Computed values

Crystal & System & Method & Remark & Standard deviation of the site-dependent formation energy for the charge state q = +1 [eV] & Site-to-site standard deviation of the defect formation energy (q = -1, hydride only for q = -1) [eV] \\
\hline
hydrogen interstitial (H_i) in amorphous InGaZnO4 & Fermi level at the conduction band minimum, against ½H2 & HSE06 hybrid DFT & a learned potential made the glass; not checked against measurements & 0.24 & 0.31 \\